First-principles data

When cobalt dissolved at low concentration in B1 tantalum(IV) carbide is calculated with DFT (r2SCAN) (remark: it replaces Ta; with a chemical potential of -1.38 eV for the replaced atom), the solution energy relative to the elemental solute is 1.62 eV.
We ran r2SCAN+U on a monoclinic Cd2Mn3O8(100) slab (C2/m) (Cd-terminated, with 4 O beneath, from the bulk band edges) and found that its conduction band minimum below the vacuum level is 3.30 eV.
When an orthorhombic ScNiSi(101) slab (Pnma) (Sc2Si-terminated, with Ni beneath) is calculated with DFT (r2SCAN), the surface energy per unit area is 1.51 J/m².
When a zirconium substitutional on terbium in tetragonal TbSF (P4/nmm) is calculated with r2SCAN with HSE06 band edges (remark: further charges may be stable; 4f levels left out), the donor level (0/+) above Ev is 2.07 eV and the donor level (0/+) below Ec is 0.10 eV.